DFT results

Compound  Symmetry  Case  Method  Remark  Computed maximum gap around the Fermi energy [eV]  Computed occupied-unoccupied gap [eV]
Cd5HgS4Se2  P3m1, #156  neutral Cd-site vacancy (site 4 of 5), periodic cell with 36 atoms  DFT (PBEsol)  doubtful: the moment doesn't fit the electron count, so bands are partly filled on this k-mesh  0.359  0.000